At the r²SCAN level, Cu$_{4}$FeGe$_{2}$S$_{7}$ (space group C2) shows a net magnetization of 0.00 μB per atom.

According to r²SCAN, Sc$_{5}$Hf$_{3}$N$_{8}$ (space group R-3m) has a net magnetization of 0.00 μB per atom.

According to r²SCAN, sodium trivanadate (NaV$_{3}$O$_{8}$) (space group P2$_{1}$/m) has a net magnetization of 0.00 μB per atom.

According to HSE, LaCdPO (space group R-3m) has a net magnetization of 0.00 μB per atom.

According to r2SCAN+rVV10, sodium hexabromorhenate (Na$_{2}$ReBr$_{6}$) (space group R-3) has a net magnetization of 0.00 μB per atom.

At the HSE level, Ba$_{4}$Nb$_{2}$O$_{9}$ (space group P6$_{3}$/m) shows a net magnetization of 0.00 μB per atom.

At the r²SCAN level, cadmium stannate (Cd$_{2}$SnO$_{4}$) (space group R-3) shows a net magnetization of 0.00 μB per atom.

According to r²SCAN, TaMnB$_{3}$ (space group Cmcm) has a net magnetization of 0.00 μB per atom.

At the r2SCAN+rVV10 level, Mg3Sb2 (space group P-3m1) shows a net magnetization of 0.00 μB per atom.

At the r²SCAN level, Zn$_{8}$RhTi$_{7}$N$_{16}$ (space group P1) (remark: the magnetic order is undecided) shows a net magnetization of 0.03 μB per atom.

According to r2SCAN+U, Mg$_{2}$Ni$_{2}$Ta$_{2}$O$_{9}$ (space group P-3c1) has a net magnetization of 0.00 μB per atom.

According to GGA-PBEsol, LiBa$_{3}$Mg (space group Cmcm) has a net magnetization of 0.00 μB per atom.

According to HSE, CuScS2 (space group P3m1) has a net magnetization of 0.00 μB per atom.

At the r²SCAN level, Zr8O2N3 (space group R-3m) shows a net magnetization of 0.00 μB per atom.

At the HSE level, Ba3Fe3NbSi2O14 (space group P321) (remark: the magnetic order is undecided) shows a net magnetization of 0.22 μB per atom.

According to r²SCAN, Sr$_{2}$Pt$_{4}$SiAs$_{2}$ (space group I-4m2) has a net magnetization of 0.00 μB per atom.